Calculated properties

Crystal, Symmetry, Case, Method, Result
C15H15N3O2, P-1, at 2 GPa, HISS, calculated smallest direct gap 2.210 eV; hole mass (harmonic mean over directions) 2.026 m_e
HfZr2Se6, P-31c, "+2% biaxial strain in the (0001) plane, other dimensions held", HSE06+D3(BJ), calculated smallest direct gap 1.806 eV